DFT results

Within MACE-MPA-0 (machine-learned potential), CdCo2F6 [P-31m, no. 162] is found to have an atomic volume of 13.5 Å3/atom. LiScPtGe [F-43m, no. 216] was studied in r²SCAN, where its calculated largest gap near EF equals 1.162 eV and its calculated energy gap between occupied and unoccupied states equals 1.162 eV. Within PET-OMat-S (machine-learned potential), Nb4GaSb2(101) surface [I4/mcm, no. 140] (4.5 Å thick film) is found to have a surface formation energy of 1.42 J/m^2. Within LDA, a neutral Pb-on-Ge antisite (site 2 of 3) in gamma-lead tetragermanate (supercell size: 28 atoms, reference: pure elements) (remark: doubtful: it includes the strain energy of another functional's geometry) is found to have an E_form of 3.01 eV. Within MEAM (force field), Mn3Fe9Co2Ni [Cm, no. 8] is found to have an incompressibility of 171 GPa. Within r2SCAN+D3(BJ)-ATM, Ba4SbTe2Cl(100) surface [I4/mmm, no. 139] (3.4 Å thick film) is found to have a surface formation energy of 0.42 J/m^2. Within PBEsol+SOC, ErFe2B2 [I4/mmm, no. 139] is found to have a net spin moment of 0.76 μB/atom. ordered ZnSn0.25Si0.75P2 [C2, no. 5] was studied in r²SCAN, where its atomic volume equals 19.8 Å3/atom. Within HSE06, Sr4SbAsBr2 [P21/m, no. 11] is found to have an atomic volume of 35.5 Å3/atom. Within r²SCAN, Pt substituting for Au (11-fold site) in Au4Ag7 [P-6m2] (1 in 16) is found to have a density of states within about 0.4 eV of the Fermi energy of 0.273 states/eV per atom. ordered Sc2Te1.5Se1.5 [C2, no. 5] was studied in SevenNet-l3i5+D3(BJ) (machine-learned potential), where its E_form equals -1.45 eV atom⁻¹. lithium hexafluorozirconate [P-31m, no. 162] was studied in SevenNet-0 (machine-learned potential), where its E_form equals -3.36 eV atom⁻¹. Within DD-r2SCANH, tungsten trioxide [P4/nmm, no. 129] is found to have a calculated largest gap near EF of 1.870 eV and a calculated energy gap between occupied and unoccupied states of 1.870 eV. Measurements on WO3 (P21/c) find a band gap of 2.68 eV (bulk). Bi at the Sb position in manganese antimonate [P-31m, no. 162] (doped with 16.7% bismuth) was studied in PBEsol, where its net μ_spin per cell equals 14.93 μB and its largest on-site spin moment equals 4.213 μB. Within r2SCAN+D3(BJ)-ATM, B at the Ge position in orthorhombic calcium metagermanate perovskite (on 1 of 8 sublattice sites) is found to have a net μ_spin per cell of 1 μB and a largest on-site spin moment of 0.432 μB. B at the C position in Ti3PtC2 [P63/mmc, no. 194] (on 1 of 16 sublattice sites) was studied in r2SCAN+D3(BJ)+SOC, where its density of states within about 0.4 eV of the Fermi energy equals 0.507 states/eV per atom. Within r²SCAN, Hf at the Sr position in Sr2CaInN [P4/mmm, no. 123] (on 1 of 12 sublattice sites) is found to have a lattice parameter a of 5.258 Å, a cell parameter along the c axis of 4.857 Å, an average bond length at the dopant site (2 nearest neighbors) of 2.113 Å and an atomic volume change ΔΩ/Ω0 of -2.932 %. Zr2NbVN4 [P1, no. 1] was studied in HSE06, where its calculated band gap equals 0.00 eV. Within PBEsol, Co5Ga6 [Immm, no. 71] is found to have a lowest optical phonon frequency at Γ (imaginary shown as negative) of 103.0 cm⁻¹. Fe at the Se position in 2H beta-gallium selenide (on 1 of 16 sublattice sites) was studied in PET-OMat-S+D3(BJ) (machine-learned potential), where its substitution energy equals 3.70 eV. Ti2Ir3Sn2 [R3m, no. 160] was studied in r²SCAN, where its atomic volume equals 17.3 Å3/atom. Within r2SCAN+D4, Te at the I position (site 2 of 2) in ordered NaBr0.2I0.8 [I4/mmm, no. 139] (on 1 of 12 sublattice sites) (remark: doubtful: it includes the strain energy of another functional's geometry) is found to have a substitution energy of 2.72 eV. Bi2Pd [Fm-3m] was studied in optB88-vdW, where its density of states within about 0.4 eV of the Fermi energy equals 0.431 states/eV per atom. Au7Cu2 [P-62m, no. 189] was studied in PBEsol (remark: doubtful), where its density of states within about 0.4 eV of the Fermi energy equals 0.327 states/eV per atom. ZrTi2WN2(010) surface [Amm2, no. 38] (10.4 Å thick film) was studied in MS0 (remark: doubtful: it includes the strain energy of another functional's geometry), where its surface formation energy equals 2.02 J/m^2. Within LDA, BaCa4Zn(110) surface [P4/mmm, no. 123] (8.1 Å thick film) (remark: doubtful) is found to have a density of states within about 0.2 eV of the Fermi energy of 1.257 states/eV per atom. Within SOGGA, Sc2AgGa(110) surface [P4/mmm, no. 123] (4.7 Å thick film) is found to have a density of states within about 0.2 eV of the Fermi energy of 1.243 states/eV per atom. I at the Se position in B3 beryllium selenide (on 1 of 27 sublattice sites) was studied in PET-OMat-S (machine-learned potential), where its substitution energy equals 1.87 eV. Within r²SCAN, Cd substituting for Sn in chalcopyrite ZnSnAs2 [I-42d] (1 in 10) is found to have a lattice parameter a of 5.859 Å, a cell parameter along the c axis of 11.73 Å, an average bond length at the dopant site (4 nearest neighbors) of 2.622 Å and an atomic volume change ΔΩ/Ω0 of -0.380 %. Within PET-OMat-S (machine-learned potential), K at the Sr position in tetragonal strontium titanate (on 1 of 8 sublattice sites) is found to have a substitution energy of 3.85 eV. Within r²SCAN, Re at the Sn position in Cu3Au-type Pt3Sn (on 1 of 8 sublattice sites) (remark: doubtful) is found to have a net μ_spin per cell of 2.393 μB. Within r²SCAN, a neutral Nb-on-Ti antisite (site 1 of 3) in Ti3Ta2NbRu6 [P4mm] (24-atom cell) is found to have a density of states within about 0.4 eV of the Fermi energy of 1.062 states/eV per atom.